First-principles data

Q: What does HSE06-D3(BJ)//r2SCAN+rVV10 give for the reaction N-H* + InMe3 → N-InMe2* + CH4 (first ligand exchange) on Si(100)-(2×1) with NH<sub>2</sub>-Si-Si-H dimers, all oriented the same way along the row (1.18 nm² surface cell) (remark: not checked against measurements)?
A: The adsorption energy before reaction (negative if bound) is -1.02 eV, the reaction energy (from the separated reactants to the separated products) is -1.46 eV, the reaction energy (from the separated reactants to the adsorbed products, before desorption) is -1.66 eV and the desorption energy of the gaseous product is 0.20 eV.